{"compound": "A-lanthanum(III) oxide", "system": "defect pair of a strontium-on-lanthanum substitution and an yttrium-on-lanthanum substitution, charge 0, spin 1/2, about C1 symmetry, nucleus: La with 7 O at 2.32 to 2.85 Å, 2.85 Å from the atom with the most spin", "method": "DFT-HSE06", "remark": "a lower, rearranged state exists; the isotropic part lacks core polarization", "principal ¹³⁹La hyperfine coupling of smallest magnitude [MHz]": -12.1, "intermediate-magnitude principal value of the HFC tensor A(¹³⁹La) [MHz]": -12.3, "¹³⁹La A-tensor principal component (largest in magnitude) [MHz]": 19.9}